{"formula": "NaSrCu2P2", "sg": "P-6m2", "xc": "r2SCAN meta-GGA", "energy of formation [eV/atom]": -0.65}
{"formula": "Al4Ge7Si2As3", "sg": "P-4m2", "xc": "GGA-PBEsol", "energy of formation [eV/atom]": -0.13}